* Cs2S3Se3Ta2 [No. 156], 1/1 superlattice: r2SCAN cell volume per atom 30 Å^3/atom